Compound & Symmetry & Case & Method & Remark & Result & experimental value \\
\hline
trigonal Ti2SSeTe2 & P3m1 & - & rMS-RPBEl & - & density of states within about 0.2 eV of the Fermi level 0.368 states/eV per atom & - \\
tetragonal Pb2Co2Sr & I4/mmm & on the lattice of SrCo2Sn2 & r2SCAN & - & mean distance to the nearest neighbour 2.693 Å; mean distance from the Pb site to its 4 nearest neighbours 2.518 Å & - \\
Ta2WNb & F-43m & - & HSEsol & - & computed band gap 0.0 eV & - \\
tetragonal In2CuAsS2 & I-4m2 & - & PBEsol & doubtful & mean lattice thermal conductivity at 300 K 6.209 W/(m K); lattice thermal conductivity along the c axis at 300 K 4.303 W/(m K); mean lattice thermal conductivity at 300 K with a single isotope of each element 6.224 W/(m K) & - \\
tetragonal SnAg2CaSe4 & I-4 & - & PBEsol & - & mean electron effective mass 0.10 electron masses & - \\
orthorhombic CaO2 & Pna21 & - & HSE06+BSE & - & binding energy of the lowest direct exciton 3.046 eV; energy of the lowest bright exciton 4.934 eV; refractive index at 589 nm with excitons 1.843 & CaO2 (tetragonal, I4/mmm): refractive index = 1.895 (at 589 nm) \\
HgPb3S2Se2 & Pmm2 & - & r2SCAN & - & density 7.824 g/cm³; mean distance to the nearest neighbour 2.829 Å; lattice constant a 4.279 Å; lattice constant b 5.959 Å; lattice constant c 8.693 Å; mean distance from the Pb site to its 4 nearest neighbours 2.956 Å & - \\
rhombohedral YbOCl & R-3m & at 4 GPa & LDA & - & volume 16 Å³ per atom & - \\